First-principles data

* substitutional La on the Mo site in amorphous MoN, avg. over sites: r²SCAN (remark: a learned potential made the glass) net Bader charge of La 1.60 e, Bader atomic volume of La 17.2 Å^3, magnetic moment of the lanthanum atom, m(La) 0 μB, nearest-neighbor distance of La 2.32 Å
* an extra La atom in amorphous HfSiO4, charge +3, mean over cells: r²SCAN (remark: a learned potential made the glass) Bader atomic charge of La at the migration starting point 2.29 e, net magnetic moment (spin) before the hop 0.0 μB, minimum La–neighbour separation at the beginning of the migration path 2.37 Å, elastic strain energy of the glass network at the start of migration 3.27 eV